C10H18BaN2O18 (C2/m) by r2SCAN+rVV10 shifted to the HSE06 gap → refractive index in the long-wavelength limit 1.60, high-frequency relative permittivity 2.57, refractive index n (λ = 589 nm) 1.62, long-wavelength birefringence 0.231, Δn(589 nm) 0.245, Abbe number 57
Mn2TiS4 (No. 12) by r2SCAN shifted to the HSE06 gap → refractive index in the long-wavelength limit 4.25, high-frequency relative permittivity 18.0, refractive index n (λ = 589 nm) 2.61, long-wavelength birefringence 0.371, Δn(589 nm) 0.919, photon energy hν at the 1 per micron onset of direct absorption 0.73 eV
Na2S2O8 (P-1) by r2SCAN shifted to the HSE06 gap → refractive index in the long-wavelength limit 1.55, high-frequency relative permittivity 2.41, refractive index n (λ = 589 nm) 1.56, long-wavelength birefringence 0.114, Δn(589 nm) 0.122, Abbe number 72
C10H12AgAsF6N4 (No. 15) by r2SCAN+rVV10 shifted to the HSE06 gap → refractive index in the long-wavelength limit 1.72, high-frequency relative permittivity 2.97, refractive index n (λ = 589 nm) 1.77, long-wavelength birefringence 0.324, Δn(589 nm) 0.370, Abbe number 22